Simulation summary

crystal & space group & system & functional & N(E) within ~0.4 eV of EF [states/eV per atom] & spin polarization near EF [%] & maximum local spin moment [μB] \\
\hline
V2Se5 & Pbam & at 3 GPa & r2SCAN & 0.585 & 33.32 & 1.325 \\